Simulation summary

crystal & system & functional & remark & stable charge across the gap of Si [e] \\
\hline
V_O–N complex near the Si(001)/Si$_{4}$O$_{5}$N$_{2}$ interface & d$_{int}$ = 0.3 Å (in a-Si$_{4}$O$_{5}$N$_{2}$, from interface #1) & TASK & one site in one model; shallow levels aren't counted & -1 \\
V_O near the Si$_{2}$N$_{2}$O/Si(001) interface & interface 1, depth 4.5 Å into a-Si$_{2}$N$_{2}$O, 2 silicon neighbors & r2SCAN & one site in one model; shallow levels aren't counted & 0.00 \\
Si on Hf's site near the interface of HfO2/SiO2 on Si(001) & 1.9 Å into the amorphous HfO2 from interface 3, the second interface of SiO2 with HfO2, at a site bonded to 6 O & HISS & one site in one model; shallow levels aren't counted & 0.00 \\
near-interface oxygen interstitial in SiO$_{2}$/Si(001) model 3 & 0.1 Å into Si from interface 1, 2 Si bonds at q = 0, 2 Si bonds at q = -2 & HISS & one site in one model; shallow levels aren't counted & 0.00 \\